DFT results

At the TASK level, a Si dangling bond (backed by three C) with P in place of the Si near the interface of nitrided SiO2 on the polar faces of 4H-SiC (0.7 Å into the 4H-SiC from interface 1, the Si face, (0001), of 4H-SiC against nitrided SiO2) (remark: one site in one model; one charge is only metastable; the same calculation in HSE06 missed its lab check) shows a thermodynamic charge-state transition energy (+2/+1) measured from the valence band top of 4H-SiC of -0.40 eV.